Calculated properties

Formula, Symmetry, Case, Functional, Remark, Result, experiment
gamma-ZrH, P42/mmc, -0.8% biaxial strain in the (001) plane, PET-MAD-S 1.6 (machine-learned potential), -, lowest zone-center optical phonon frequency (negative if imaginary) 165.2 1/cm, -
Nd2MnRePb2, P-4m2, -, PET-OMat-S (machine-learned potential), -, lowest zone-center optical phonon frequency (negative if imaginary) 31.65 1/cm, -
K2NaZnF6, I4/m, -, PET-MAD-S 1.6 (machine-learned potential), doubtful, lowest zone-center optical phonon frequency (negative if imaginary) 21.02 1/cm, -
Re5Fe3, Cmmm, -, PBEsol, -, lowest zone-center optical phonon frequency (negative if imaginary) 86.64 1/cm, -
Cs2InH5, P4/mmm, -, SevenNet-l3i5 (machine-learned potential), -, lowest zone-center optical phonon frequency (negative if imaginary) -427.7 1/cm, -
ZnAt2, I-42d, -, HISS, -, lowest zone-center optical phonon frequency (negative if imaginary) 28.32 1/cm, -
Mg3BN3, P4/mmm, -, PET-MAD-S 1.6 (machine-learned potential), -, lowest zone-center optical phonon frequency (negative if imaginary) 158.6 1/cm, -
Sc2O3, Pbca, -, PBEsol, -, "lowest zone-center optical phonon frequency (negative if imaginary) 85.44 1/cm; relative permittivity ε_r (electronic contribution, averaged over directions) 4.925; orientationally averaged refractive index in the long-wavelength limit 2.219", "Sc2O3 (Ia-3): electronic permittivity = 4 (square of refractive index), refractive index = 1.994 (at 589 nm)"